Computed values

We ran r²SCAN+D3(BJ) on a nanosheet of AsPTe3 [No. 12] (1 monolayer) and found that its ionization energy is 4.6 eV.
We ran HSE06 on a nanosheet of boron nitride and found that its ionization energy is 6.6 eV.